Formula, Space group, System, Functional, Adsorption energy of H on an anion [eV]
calcite-type VBO3, R-3c, (10-14) surface, r2SCAN+U, 0.01
MgV2O5 (023) surface, Cmcm, -, r2SCAN+U, -0.72
Ca2V3O8 (31-1) surface, C2/m, -, r2SCAN+U, -0.54
Ca2BiCrO6 (010) surface, Cmc2_1, -, r2SCAN+U, -0.83
Zn3V2O8, Cmce, (010) surface, DFT-r2SCAN, -0.22
NiAsO3, P-31m, "(0001) surface, on: anion", r2SCAN+U, -1.57
Li4Ti5V3O16 (010) surface, Cm, -, r2SCAN+U, -0.10
tetragonal samarium orthovanadate (100) surface, I4_1/amd, -, DFT-r2SCAN, 0.25